crystal, space group, system, method, remark, result
InLa2Pd6(10-11) surface, "P-3m1, no. 164", d_slab = 11.6 Å, DFT-r2SCAN, -, WF 2.76 eV
YSc2Sb3, I4/mmm, "(100) surface, 6.3 Å film", DFT-r2SCAN, -, ⟨dNN⟩ 2.923 angstrom; film thickness (nucleus to nucleus) 4.684 angstrom; smallest interatomic separation 2.847 angstrom
CoFe2Ni4(110) surface, "I4/mmm, no. 139", d_slab = 8.7 Å, BEEF-vdW, -, total magnetic moment per atom 1.39 Bohr magnetons per atom
HfO8SiTi2, "P2/m, no. 10", "neutral V_{O} (next to 2 Hf and 1 Ti), 48 atoms per supercell", DFT-r2SCAN, -, total spin moment per cell 0.000 μB; maximum spin magnetic moment on a single atom 0.267 μB
As2BeSi, "Pmn21, no. 31", -, DFT-HSE06, doubtful, hole effective mass mh* harmonically averaged over directions 0.403 m_0
1T'-molybdenum ditelluride, -, -, rev-vdW-DF2, -, average DOS within approximately ±0.4 eV of the Fermi level 0.376 states/eV per atom
AgCu2I4, I-4, "Br substituting for I, 1 in 20", DFT (LDA), -, average DOS within approximately ±0.4 eV of the Fermi level 0.756 states/eV per atom
Ca2Ge2NiRu, "P-4m2, no. 115", "neutral Ge_{Ca}, 24-atom host supercell, chemical potentials taken from the elemental phases", DFT-r2SCAN, -, formation enthalpy 1.64 eV
Ca3Ir2Zn3(001) surface, "Cmcm, no. 63", d_slab = 14.8 Å, r²SCAN+SOC, -, WF 3.87 eV
NiScTi, "Pnma, no. 62", -, HISS, -, calculated VBM–CBM gap 0.00 eV
Cu2MoSe4, "P-42m, no. 111", -, r²SCAN+rVV10, -, hole effective mass mh* harmonically averaged over directions 1.161 m_0
Hf2Te6V, "C2/m, no. 12", "isolated sheet, thickness 1 layer", DFT-PBEsol, -, average DOS within approximately ±0.2 eV of the Fermi level 0.561 states/eV per atom; spin polarization ratio near the Fermi energy 72.19 %; maximum spin magnetic moment on a single atom 1.534 μB
CoCu2In3, "C2/m, no. 12", -, vdW-DF2, -, average DOS within approximately ±0.4 eV of the Fermi level 0.640 states/eV per atom
GeSb2Te4, R3m, "Co substituting for Ge, 1 in 4", optB88-vdW, doubtful: it includes the strain energy of another functional's geometry, substitutional energy 1.83 eV
anti-ThCr2Si2-type La2BiO2, -, "substitutional aluminum impurity at the bismuth site, 1 of 5 replaced", DFT-PBEsol, -, average DOS within approximately ±0.4 eV of the Fermi level 0.291 states/eV per atom
CdZn3S2Se2, Cm, "(010) surface, 9.9 Å film", r²SCAN+D4, -, ionization potential (IP) 6.08 eV
Ni3Sn2Sb, Cmcm, -, MACE-MPA-0 (machine-learned potential), -, volume 17.6 Å^3/atom
AsMgPSn, "I212121, no. 24", "Te_{As}, sublattice concentration 1/8", DFT-PBEsol, -, calculated largest energy gap near the Fermi level 0.745 eV; calculated E_LUMO − E_HOMO 0.000 eV
N3WY, "Ama2, no. 40", -, TM, -, calculated minimum direct band gap 1.845 eV
Ca2MgZn3, "R-3m, no. 166", "neutral Zn_{i}, 24 atoms per supercell", HSEsol, -, average DOS within approximately ±0.4 eV of the Fermi level 0.419 states/eV per atom
HfN4TiZr2, "P-6m2, no. 187", "Cr_{Ti}, sublattice concentration 1/4", r²SCAN+rVV10, -, spin polarization ratio near the Fermi energy 10.84 %; total spin moment per cell 2.978 μB; maximum spin magnetic moment on a single atom 2.284 μB
Hf5CoZn4, P4/mmm, "(110) surface, 9.1 Å film", DFT-r2SCAN, -, surface energy per unit area 1.89 J/m^2
Co3Fe2Pd3, "P-4m2, no. 115", "neutral B_{i}, 32-atom host supercell, chemical potentials taken from the elemental phases", PET-OMat-S (machine-learned potential), -, formation enthalpy 0.09 eV
kutnohorite C2CaMnO6, -, "Bi_{Mn}, sublattice concentration 1/4", DFT-PBEsol, -, substitutional energy 3.03 eV